Simulation summary

Q: What does LDA give for the (0001) surface of ScTe2 [P-3m1]?
A: The work function is 5.74 eV.

Task: estimate the r2SCAN result for the (001) surface of BaCaPd4Si4 [P4/mmm].
Answer: work function 1.16 eV

Q: What does r2SCAN give for a (101̄0)-oriented niobium phosphide surface [P6₃/mmc]?
A: The work function is 4.57 eV.

Q: What does r2SCAN give for a (213̄0)-oriented Mg₂CoNi₃ surface [P6₃/mmc]?
A: The work function is 3.96 eV.

Q: What does r2SCAN give for a (101̄0)-oriented Lu₂IrAl₃ surface [P6₃/mmc]?
A: The work function is 3.42 eV.

Q: What does r2SCAN give for a (210)-oriented CuBe surface [Pm3̄m]?
A: The work function is 4.66 eV.

Task: estimate the r2SCAN result for a (131)-oriented MnIrB surface [Cmcm].
Answer: work function 4.57 eV

Task: estimate the r2SCAN result for the (001) face of umangite (Cu₃Se₂).
Answer: work function 5.16 eV

Q: What does r2SCAN give for a (110)-oriented Th₂Ni₂Bi surface [P4/mbm] (no spin)?
A: The work function is 3.83 eV.

Task: estimate the r2SCAN+rVV10 result for a (010)-oriented Y₅As₄Te surface [Immm].
Answer: work function 3.41 eV

Q: What does r2SCAN give for a (110)-oriented TiMo surface [Pm3̄m]?
A: The work function is 4.61 eV.

Task: estimate the r2SCAN result for the (10-11) surface of Ca2Pd3Ag14 [R-3m].
Answer: work function 3.89 eV

Q: What does r2SCAN give for a (112)-oriented Li₂PdAl surface [P4₂/mmc]?
A: The work function is 3.77 eV.

Q: What does r2SCAN give for the (0001) surface of NaTi2TaN4 [P63/mmc]?
A: The work function is 2.57 eV.

Task: estimate the r2SCAN result for a (110)-oriented YMn₂B₂C surface [I4/mmm].
Answer: work function 3.74 eV

Task: estimate the r2SCAN result for the (001) surface of Ta5H4S2 [I4/mmm].
Answer: work function 3.80 eV

Task: estimate the r2SCAN result for a (130)-oriented Sc₂ZrO surface [Cmmm].
Answer: work function 3.90 eV

Task: estimate the r2SCAN result for the (10-10) surface of Re2C [P63/mmc].
Answer: work function 5.06 eV

Task: estimate the r2SCAN+rVV10 result for a (001)-oriented V₂Ga₅ surface [P4/mbm].
Answer: work function 3.74 eV

Task: estimate the r2SCAN result for a (011)-oriented Ti₃ZnO surface [Cmcm].
Answer: work function 3.76 eV

Q: What does r2SCAN give for the (11-23) surface of NiAlSi [R-3m] (no spin)?
A: The work function is 4.54 eV.

Task: estimate the r2SCAN result for a (221)-oriented MnFe₂Sn₃ surface [Cmmm].
Answer: work function 4.24 eV

Q: What does PBEsol give for the (10-12) surface of U2Co3Be [P63/mmc] (no spin)?
A: The work function is 3.67 eV.

Task: estimate the r2SCAN result for a (110)-oriented Ba₃PbN surface [Pm3̄m].
Answer: work function 1.92 eV

Task: estimate the r2SCAN result for the (011) surface of YPd4Cu6Au2 [Immm].
Answer: work function 4.56 eV

Q: What does r2SCAN give for a (150)-oriented La₂NiGa₂ surface [Cmcm] (no spin)?
A: The work function is 3.13 eV.

Q: What does r2SCAN give for a (001)-oriented Pd₃B surface [P2₁/c]?
A: The work function is 4.75 eV.

Task: estimate the PBEsol result for the (110) surface of Ca3GaO [Pm-3m].
Answer: work function 2.44 eV

Task: estimate the r2SCAN result for a (100)-oriented PtAlSi surface [P4₂/mmc].
Answer: work function 4.88 eV

Task: estimate the r2SCAN result for a (110)-oriented Ta₂FeOsAl₂ surface [Cmcm].
Answer: work function 4.05 eV

Task: estimate the r2SCAN result for a (101)-oriented Li₄RhH₅ surface [I4/m].
Answer: work function 2.19 eV

Task: estimate the r2SCAN result for a (231)-oriented Pt₅Si₄ surface [I4/m].
Answer: work function 5.05 eV